DFT results

We ran r2SCAN with HSE06 band edges on the HfRh3/ZnO(0001) interface (remark: this method failed its lab check) and found that its n-SBH is -0.34 eV and its p-SBH is 2.83 eV.